TiV2Mo(110) surface (space group Fm-3m), 4.3 Å thick layer | r2SCAN+SOC | work function φ: 4.31 eV
Sc3Pd2AlGa3 (space group P-6) | HSE06 (remark: doubtful: the cell and its end members may not have kept one structure) | mixing enthalpy with respect to P-6 Sc3Pd2Ga4 and P-6 Sc3Pd2Al4: 31.11 meV per atom
PtPdCu6 (space group P4/mmm), neutral V_Pt defect, simulation box of 32 atoms | HISS | N(E) within ~0.4 eV of EF: 0.224 states/eV per atom
Ti2ZnAl3(100) surface (space group Cmmm), 7.7 Å thick layer | PBEsol | surface energy γ: 1.98 J m⁻²
P-Ti3AlC, Ge_C defect, 1-in-8 replacement | PBEsol | N(E) within ~0.4 eV of EF: 0.733 states/eV per atom
MgY2Ni (space group P4/mmm) | PET-OMat-S (machine-learned potential) | bulk elastic modulus: 50 GPa
ScGaN2(10-10) surface (space group R-3m), 3.6 Å thick layer | PET-OMat-S (machine-learned potential) | surface energy γ: 1.50 J m⁻²
ReSeTe, As substituting for Se (site 1 of 2) in a sheet, 1 in 12 | r2SCAN | cell length a: 6.858 angstrom | b-axis length: 7.026 angstrom | out-of-plane distance between the outermost atoms: 3.820 angstrom | average distance from the dopant site to its 3 nearest neighbors: 2.500 angstrom | relative change in area per atom: -0.268 %
CoCuSnBi(11-20) surface (space group P3m1), 8.1 Å thick layer | HSE06 | calculated bandgap energy: 0.00 eV
InAl2B2As5(11-20) surface (space group R3m), 7.6 Å thick layer | r2SCAN | E_vac − E_CBM: 4.25 eV
Mg3Ni2In2(0001) surface (space group R-3m), 13.9 Å thick layer | HSE06 | work function φ: 2.67 eV
AgIn5(110) surface (space group P4/mmm), 9.2 Å thick layer | HISS (remark: doubtful: it includes the strain energy of another functional's geometry) | surface energy γ: 0.46 J m⁻²
Pt2ZnGa2 (space group P4/mbm), (100) surface, 3.5 Å film | HISS (remark: doubtful) | work function φ: 4.47 eV
Co3Cu (space group R-3m) | MACE-MPA-0 (machine-learned potential) | isotropic shear modulus μ (Hill approximation): 87.38 GPa | E_VRH: 226.9 GPa | c11: 334.6 GPa | c12: 134.7 GPa | c13: 98.46 GPa | c33: 358.4 GPa
TaW4Mo4(100) surface (space group I4/mmm), 9.5 Å thick layer | HSE12s | work function φ: 4.14 eV
Mg3S2Se (space group Cc) | PBEsol | mean atomic volume: 23.7 Å3/atom
orthorhombic perovskite NaCoF3(100) surface, 11.2 Å thick layer | HSE06 (remark: not the ground state) | average nearest-neighbour interatomic distance: 2.045 angstrom | film thickness measured between the outermost atomic centers: 10.39 angstrom | shortest interatomic contact: 1.911 angstrom
WSi2C3 (space group Imm2) | PET-OMat-S (machine-learned potential) | mean atomic volume: 11.4 Å3/atom
PtAu2Zn (space group P4mm), Ni_Zn defect, 1-in-8 replacement | HSE06 | N(E) within ~0.4 eV of EF: 0.263 states/eV per atom
MnFe5Al6(010) surface (space group Cmmm), 12.1 Å thick layer | r2SCAN | net magnetization: 1.14 μ_B/atom
CaPd12 (space group P6/mmm), Ni_Pd defect (10-fold site), 1-in-36 replacement | HSE06 (remark: doubtful: it includes the strain energy of another functional's geometry) | substitution energy E_sub: -1.64 eV
ZrGe2Si3N8 (space group Imm2), C substituting for N (next to 1 Ge and 3 Si), 1 in 16 | HSE06 | calculated widest DOS gap near the Fermi level EF: 1.818 eV | calculated gap between the highest occupied and lowest unoccupied levels: 0.000 eV | net spin magnetisation per cell: 1 Bohr magnetons | maximum local spin moment: 0.320 Bohr magnetons
NbAu4(100) surface (space group I4/m), 9.6 Å thick layer | r2SCAN+D3(BJ)+SOC (remark: doubtful: it includes the strain energy of another functional's geometry) | surface energy γ: 2.09 J m⁻²
Mo2CoAl9 (space group P1) | PBEsol | N(E) within ~0.4 eV of EF: 0.512 states/eV per atom
MgLa4Ag2Cu (space group C2/m) | PBEsol | mean atomic volume: 26.2 Å3/atom
SnS (space group P2_1/m), Te_S defect, 1-in-16 replacement | vdW-DF3-opt2 (remark: doubtful: it includes the strain energy of another functional's geometry) | substitution energy E_sub: 0.94 eV
Fe2CoPtNi2(110) surface (space group P4mm), 3.6 Å thick layer | r2SCAN | net magnetization: 1.68 μ_B/atom
IrAl3 (space group Pnma), (110) surface, 7.8 Å film | sX-LDA | N(E) within ~0.2 eV of EF: 0.294 states/eV per atom
Ti4CoPd (space group P4/mmm), neutral Ti vacancy (13-fold site), 24-atom cell, from the pure elements | r2SCAN+rVV10 | defect formation enthalpy ΔHf: 3.41 eV
YGaGe (space group P3m1), neutral V_Y defect, supercell size: 24 atoms, reference: pure elements | r2SCAN-L (remark: doubtful: it includes the strain energy of another functional's geometry) | defect formation enthalpy ΔHf: 2.74 eV
TiCrC (space group R3m), neutral C vacancy, 36-atom cell, from the pure elements | PBEsol | defect formation enthalpy ΔHf: 2.05 eV
IrRh2In3 (space group Cmmm) | HSE06 | N(E) within ~0.4 eV of EF: 0.260 states/eV per atom